Calculated properties

[HSE06] 3C-SiC [F-43m], interstitial N, 3C polytype, charge +2, spin 1/2, about C2v symmetry, nucleus: C with 4 Si at 1.84 to 1.90 Å, 3.66 Å from the atom with the most spin, mean of 4 alike: carbon-13 contact hyperfine coupling = 6.92 MHz, ¹³C anisotropic hyperfine parameter b (A∥ = a + 2b) = 2.66 MHz, N↑ − N↓ in the atom's Voronoi cell = 0.022 electrons, l = 0 projected spin population in the atom's PAW sphere = 0.001 electrons, spin-up minus spin-down p occupation in the atom's PAW sphere = 0.012 electrons